At the r2SCAN+rVV10 level, RbLiReBr₆ [P-31c, #163] shows a me* of 8.70 m_0. At the r2SCAN+rVV10 level, C₇H₆FNS [P-1, #2] shows a me* of 5.80 m_0.